formula, case, functional, remark, frozen-atom removal energy (to take neutral HfF2 far away with every atom frozen) [eV]
"monoclinic HfO2(-111) with a hydroxylated surface of 2.3 μ1-OH and 2.3 bridging OH per nm², in which 3.1 OH per nm² were replaced by F", "recoil ejection of HfF2 from the surface, kick along the outward normal to the group HfF2 as a whole with ligands that it shared with its neighbours, which has 5 Hf-O and 1 F-Hf bonds to the surface and whose Hf lies 1.85 Å below the highest atom, 1.31 nm² cell at 0 K", r2SCAN+rVV10 on r2SCAN geometries, not checked against measurements, 18.27